Simulation summary

| Crystal | Symmetry | Case | Method | Formation energy [eV atom⁻¹] | experimental value |
|---|---|---|---|---|---|
| USb2O6 | C2/m | - | r2SCAN+rVV10 | -2.3 | - |
| NbCsTeO6 | Ima2 | - | r²SCAN | -2.1 | - |
| VMnCa2O6 | P21/c | - | r2SCAN+U | -2.8 | - |
| tetragonal strontium tin oxide | - | - | HSE | -2.3 | - |
| ReHfB4 | Cmmm | - | r²SCAN | -0.5 | - |
| Co2U | Fd-3m | - | r²SCAN | -0.1 | - |
| CuRhSrP2 | P4/nmm | - | r²SCAN | -0.9 | - |
| Sn2Ca3NaK | R3m | - | r²SCAN | -0.5 | - |
| WNbKO6 | Ima2 | - | r²SCAN | -2.6 | - |
| GaBeCr4Si2 | I4/mcm | - | r²SCAN | -0.1 | - |
| Be2BaP2 | I4/mmm | - | r²SCAN | -0.9 | - |
| Ni2Ta5Ge3 | P1 | - | r²SCAN | -0.3 | - |
| Rb2Tl5Mn2F11 | Amm2 | - | r²SCAN | -2.4 | - |
| CsCl-type CsBr | Pm-3m | - | HSEsol | -1.9 | formation enthalpy = -395 kJ/mol (298 K) |
| Cs2BF4Cl | I4/mcm | - | r²SCAN | -3.0 | - |
| Th2NaTe6 | Immm | - | r2SCAN+rVV10 | -1.2 | - |
| ordered K0.5Na0.5S | P63/mmc | - | r2SCAN+rVV10 | -1.1 | - |
| NiMgP | P63/mmc | - | r²SCAN | -0.6 | - |
| CrBeO3 | Pnma | - | r2SCAN+U | -2.3 | - |
| MgAuGa2 | P63/mmc | - | r²SCAN | -0.2 | - |
| ZnSrH4 | P21/m | - | GGA-PBEsol | -0.3 | - |
| KHSO4·H2O | P1 | - | r2SCAN+rVV10 | -1.5 | - |
| V3SiB4 | P-6m2 | - | r²SCAN | -0.7 | - |
| Cr2BiYO8 | F222 | - | r2SCAN+U | -2.2 | - |
| CaK2C4 | P42/nnm | - | r²SCAN | 0.1 | - |
| Cd4Ag2PdRh | P4mm | - | r2SCAN+rVV10 | -0.2 | - |
| VMn2O4 | Imma | - | r2SCAN+U | -2.2 | - |
| Zn6Ca13 | Im-3 | ISPIN = 1 | r²SCAN | -0.1 | - |
| Rb3ZnP2H | Cm | - | r²SCAN | -0.4 | - |
| CrCuRbF6 | I-4m2 | - | r2SCAN+U | -2.6 | - |
| Tl3Ag5Te4 | Pm | - | GGA-PBE | -0.2 | - |
| LiKSi2O5 | P21 | - | r²SCAN | -2.8 | - |